Simulation summary

Within SOGGA, ordered In₀.₆Ga₀.₄As₀.₄Sb₀.₆ [I-4m2] is found to have a calculated VBM–CBM gap of 0.00 eV.
Within r2SCAN+D3(BJ), a neutral antimony monovacancy (V_Sb) in SbP [R3m] (32-atom cell) is found to have an average outward displacement of the defect's nearest neighbors of 0.024 Å and a largest host-atom relaxation distance of 0.113 Å.
A 2D form of WTe₂ [P-6m2] (3 layers) was studied in r²SCAN, where its calculated minimum direct energy gap equals 1.107 eV.
Within PBEsol, the (010) surface of MnNi5 [Cmmm] (20.9 Å film) is found to have a magnetic moment of 0.96 μB/atom.
the YCoSi (100) surface [P4/nmm] (7.8 Å film) was studied in PBEsol, where its electronic density of states near the Fermi level (within about 0.2 eV) equals 0.617 states/eV per atom.
Within PET-OMat-S (machine-learned potential), Hf₂VTa₆C₆ [Immm] is found to have a ΔHf of -0.64 eV atom⁻¹.
Within r²SCAN, a neutral Hg-on-Cs antisite in Cs2PdHgBr6 [I4/mmm] (40-atom cell) is found to have a net μ_spin per cell of 1 μB and a largest on-site spin moment of 0.481 μB.
the TaWSi₄ (110) surface [P4/mmm] (9.1 Å film) was studied in MS0, where its E_vac − EF equals 4.21 eV.
SrAu3Sn3 [Pmmn] was studied in SOGGA, where its electronic density of states near the Fermi level (within about 0.4 eV) equals 0.350 states/eV per atom.
A film with its surfaces parallel to the (100) planes of RuRh₈ (about 8 Å thick ({110} on the underlying cubic axes), with Co for the outermost Rh) was studied in HSE06, where its calculated VBM–CBM gap equals 0.00 eV.
A film with its surfaces parallel to the (001) planes of BaRhIn₂ (about 8 Å thick, with Mg for the outermost In) was studied in r²SCAN, where its E_vac − EF equals 3.35 eV.
Within HSE06, ZrMnZnCu₃ [R3m] is found to have a calculated VBM–CBM gap of 0.00 eV.
Within PBEsol, a selenium substitutional on tellurium (Se_Te) (4-fold site) in Pd₃Te₄ [C2/m] (1 in 16) is found to have an electronic density of states near the Fermi level (within about 0.4 eV) of 0.500 states/eV per atom.
the TiCo₃Al₂ (110) surface [P4/mmm] (4.1 Å film) was studied in LDA, where its electronic density of states near the Fermi level (within about 0.2 eV) equals 1.189 states/eV per atom, its spin polarization P close to the Fermi level equals -13.40 % and its largest on-site spin moment equals 0.150 μB.
Within r²SCAN, BaY3Ru [P63/mmc] is found to have an electronic density of states near the Fermi level (within about 0.4 eV) of 0.946 states/eV per atom.
A neutral interstitial lithium atom (Liᵢ) in Sc₂IrInO₈ [Cmmm] (24-atom cell) was studied in r2SCAN+rVV10, where its electronic density of states near the Fermi level (within about 0.4 eV) equals 0.407 states/eV per atom.
Within HSE06, the (11-20) surface of SrPtTeO6 [P312] (7.9 Å film) is found to have an electron affinity (EA) of 4.72 eV.
A chromium substitutional on copper (Cr_Cu) in stannite Cu₂CdSnSe₄ [I-42m] (1 in 10) was studied in LDA (remark: doubtful: the moment doesn't fit the electron count, so bands are partly filled on this k-mesh), where its net μ_spin per cell equals 4.251 μB and its largest on-site spin moment equals 3.425 μB.
LaScPd2Ga2 [P-3m1] was studied in r2SCAN+SOC, where its mean atomic volume equals 20.1 A^3/atom.
CeTi₂O₆ [P-31m] was studied in r²SCAN, where its hole effective mass mh* harmonically averaged over directions equals 3.021 m_e.
A neutral H interstitial in BaSrSe2O6 [R-3] (30-atom cell, from the pure elements) was studied in SOGGA11 (remark: doubtful: it includes the strain energy of another functional's geometry), where its defect formation energy equals 1.22 eV.
K₂TlPO₄ [Imm2] was studied in r²SCAN, where its ΔHf equals -2.14 eV atom⁻¹.
Within r²SCAN, the MgNi₃ (0001) surface [P6₃/mmc] (8.2 Å film) is found to have an electronic density of states near the Fermi level (within about 0.2 eV) of 0.805 states/eV per atom, a spin polarization P close to the Fermi level of -63.61 % and a largest on-site spin moment of 0.604 μB.
The (111) surface of Ti6Sn2O [Fm-3m] (4.8 Å film) was studied in PBEsol+DMFT, where its largest long-lived d-shell local moment in the paramagnetic state equals 0.351 μB, its largest unscreened (instantaneous) d-shell local moment equals 1.691 μB and its quasiparticle mass renormalisation equals 1.356.